DFT results

Compound  System  Functional  Remark  Result
bare (001) surface of C54-TiSi2  Cl atom (bonded to Ti of the surface; one of 2 alike) of reacted MoCl5 (split into Cl3Mo (on Si and Ti) and 2 × Cl (on Ti)), areal coverage of 0.64 per square nanometer  r2SCAN ΔSCF on r2SCAN+rVV10 geometries  its lab check passed, but had no case like this; the thin slab distorts; the surface is metastable, as it has a lower form; may be in another magnetic state; other products may be lower  Cl 2p3/2 core-level binding energy relative to E_F (calibrated against one experimental peak) 197.71 eV
Ru(0001), with a quarter layer of O in hcp hollows (2×2)  Cl atom (in Cl3Si; bonded to Si, and to Ru of the surface; one of 4 alike) of the adsorbed product of the step Si2Cl6 → SiCl3* + SiCl3* (SiCl3 = trichlorosilyl), coverage 0.99 per nm²  RPBE ΔSCF on r2SCAN+rVV10 geometries  its lab check passed, but had no case like this; the product may have lower forms  Cl 2p3/2 core-level binding energy relative to E_F (calibrated against one experimental peak) 199.39 eV
amorphous HfO2 with 6.7 OH groups/nm²  Cl atom (bonded to In, and to Hf of the surface) of intact adsorbed InCl3, areal coverage of 0.84 per square nanometer  HSE06 ΔSCF on r2SCAN+rVV10 geometries  its lab check passed, but had no case like this; one small patch, and a learned potential made the glass  Cl 2p3/2 core-level binding energy (CLBE, from the surface's pre-adsorption vacuum level, aligned to one measured peak) 203.29 eV
Mo(110), with half a layer of O in threefold hollows (2×1)  Cl atom (in Cl4W; bonded to W, and to 2 Mo of the surface) of reacted WCl5 (split into Cl4W (on Mo and O) and Cl (on Mo)), coverage 0.89 per nm²  RPBE ΔSCF on r2SCAN+rVV10 geometries  its lab check passed, but had no case like this; other products may be lower  Cl 2p3/2 core-level binding energy relative to E_F (calibrated against one experimental peak) 199.08 eV
bare (110)-oriented tantalum surface  Cl atom (bonded to 3 Ta of the surface; one of 3 alike) of reacted SiCl4 (split into ClSi (on Ta) and 3 × Cl (on Ta)), areal coverage of 0.81 per square nanometer  RPBE ΔSCF on r2SCAN+rVV10 geometries  its lab check passed, but had no case like this; other products may be lower  Cl 2p3/2 core-level binding energy relative to E_F (calibrated against one experimental peak) 199.67 eV
(101) surface of α-cristobalite SiO2 with a single-silanol density of 4.9 nm⁻²  Cl atom (in ClHSSb; bonded to Sb) of the adsorbed product of the step O-SbCl2* + H2S → O-SbCl(SH)* + HCl (earlier: SbCl3 binds at O-H and loses Cl as HCl), areal coverage of 0.61 per square nanometer  PBEsol ΔSCF on r2SCAN+rVV10 geometries  its lab check passed, but had no case like this; the product may have lower forms; less sure, as electrons probably drifted into a level that the hole pulls down  Cl 2p3/2 core-level binding energy (CLBE, from the surface's pre-adsorption vacuum level, aligned to one measured peak) 204.79 eV
AlN(10-10) (clean surface)  Cl atom (bonded to Ta, and to Al of the surface; one of 4 alike) of intact adsorbed TaCl5, areal coverage of 1.08 per square nanometer  HSE06 ΔSCF on r2SCAN+rVV10 geometries  its lab check passed, but had no case like this; partly dissociated, with a bond stretched by over 18%; at best metastable, as a reacted form is lower  Cl 2p3/2 core-level binding energy (CLBE, from the surface's pre-adsorption vacuum level, aligned to one measured peak) 204.18 eV
bare (0001)-oriented cobalt surface  Cl atom (bonded to Mo, and to 3 Co of the surface) of intact adsorbed MoOCl4, areal coverage of 1.19 per square nanometer  RPBE ΔSCF on r2SCAN+rVV10 geometries  its lab check passed, but had no case like this; at best metastable, as a reacted form is lower  Cl 2p3/2 core-level binding energy relative to E_F (calibrated against one experimental peak) 198.83 eV